DFT results

1. Sn5Te6 [R-3m]: SCAN+rVV10 electronic DOS in a window of about ±0.4 eV centered on the Fermi energy 0.433 states/eV per atom
2. CuNCO [Cmcm], at 8 GPa: rev-vdW-DF2 reciprocal of the direction-averaged inverse hole effective mass 0.804 m₀, modulus of rigidity (Hill average) 23.23 GPa, Hill Young's modulus EH 63.87 GPa, νH 0.374
3. Nb6MoCu5 [Immm]: mTASK electronic DOS in a window of about ±0.4 eV centered on the Fermi energy 0.634 states/eV per atom
4. Th3P4-type U3Sb4, +2.4% biaxial strain in the (111) plane: r2SCAN magnetic moment per atom 0.92 μB/atom [measured: unstrained U3Sb4 (Th3P4 type, I-43d): saturation moment per atom 0.669 μB]
5. IrNi3Ge2Si2 [Pm], +2.4% uniaxial strain along [001], other dimensions held: r2SCAN calculated Eg 0.00 eV
6. rock-salt SnSe [Fm-3m], started as rocksalt: rev-vdW-DF2 modulus of rigidity (Hill average) 30.63 GPa, Hill Young's modulus EH 76.75 GPa, relative energy E_rel (reference: Cmcm structure) -8.85 meV/atom, νH 0.253, vL (polycrystal) 3.925 km/s, vt (polycrystal) 2.257 km/s [measured: SnSe (Pnma): shear modulus 9.7 GPa (ultrasonic pulse echo), Poisson's ratio 0.37 (ultrasonic pulse echo), transverse speed of sound 1.25 km/s (ultrasonic pulse echo); SnSe (α, Pnma): Young's modulus 39 GPa, longitudinal speed of sound 2717 m/s]
7. In3Al2P3Sb2 [Imm2], +1% uniaxial strain along [100], other dimensions held: HSE06 calculated smallest direct gap 1.068 eV
8. CrSn2 [P6_222], +1.5% biaxial strain in the (0001) plane: HSE06 electronic DOS in a window of about ±0.2 eV centered on the Fermi energy 0.448 states/eV per atom, electron spin polarization in an energy window around EF -9.75 %, largest on-site spin moment 3.764 μB
9. HfSTe [F-43m]: mBEEF (remark: doubtful: the gap is so narrow that the bands may be crossed or inverted) calculated smallest direct gap 0.062 eV
10. Fe3Co4Ga2 [P-3m1]: SevenNet-l3i5 (machine-learned potential) (remark: without LO-TO splitting) highest optical phonon frequency at Γ 235 cm⁻¹
11. FeCoSi [P6_3/mmc], on the lattice of FeCoGa: WC magnetic moment per atom 0.80 μB/atom
12. Pb3S2Te [C2/m], Immm order: PET-OMat-S (machine-learned potential) energy relative to the ordered C2/c structure 3.886 meV/atom
13. Mo2Ir3Zn [P4/mmm]: MACE-MPA-0 (machine-learned potential) bulk modulus B 275 GPa
14. Ba2CdZnO2S2 [P3m1]: r2SCAN+rVV10 (remark: doubtful) reciprocal of the direction-averaged inverse hole effective mass 0.728 m₀
15. Mg3Cd2ZnTe6 [P3m1]: M06-SX calculated smallest direct gap 2.102 eV
16. TiSn3S6Se2 [C2], at 1.5 GPa: r2SCAN d_max from S to its first coordination shell 2.604 Å, volume change -3.229 %